Simulation summary

r2SCAN+SOC gives neutral antisite Pt on the Ca sublattice (Pt$_\text{Ca}$) in Pt$_{2}$CaO$_{4}$ (space group P4$_{2}$/mmc) (pure-element reservoirs, 28-atom supercell) (remark: doubtful: it includes the strain energy of another functional's geometry) an E$_{form}$ of 7.7 eV. r2SCAN+SOC predicts that the neutral Ti vacancy (V$_\text{Ti}$) (site 1 of 3) in ordered Zr$_{0.25}$Ti$_{0.75}$PtSi (space group Pm) (pure-element reservoirs, 24-atom supercell) has an E$_{form}$ of 3.0 eV. r2SCAN predicts that the neutral Ta vacancy (V$_\text{Ta}$) (site 3 of 3) in MoTa$_{3}$As$_{3}$P (space group Cm) (pure-element reservoirs, 24-atom supercell) has an E$_{form}$ of 2.4 eV. r2SCAN+rVV10 predicts that neutral F in an interstitial position (F$_\text{i}$) in Mo$_{3}$TiTe$_{8}$ (space group Pmm2) (pure-element reservoirs, 24-atom supercell) has an E$_{form}$ of -2.2 eV. r2SCAN-L predicts that the neutral Zn vacancy (V$_\text{Zn}$) (next to 1 Se and 3 Te) in Zn$_{2}$CdSe$_{2}$Te (space group P3m1) (pure-element reservoirs, 24-atom supercell) (remark: doubtful: it includes the strain energy of another functional's geometry) has an E$_{form}$ of 2.5 eV. PET-OMat-S (machine-learned potential) gives a neutral Li-on-Se antisite (3-fold site) in Cs2Li2ThSe4 (space group C2/m) (27-atom cell, from the pure elements) an E$_{form}$ of 5.1 eV. MACE-MPA-0 (machine-learned potential) gives neutral O in an interstitial position (O$_\text{i}$) in Al$_{2}$Ga$_{3}$ScN$_{6}$ (space group P-4m2) (pure-element reservoirs, 48-atom supercell) an E$_{form}$ of -0.4 eV. r2SCAN predicts that a neutral B interstitial in Ba2Cu4SnSb3 (space group P-4m2) (30-atom cell, from the pure elements) has an E$_{form}$ of 2.3 eV.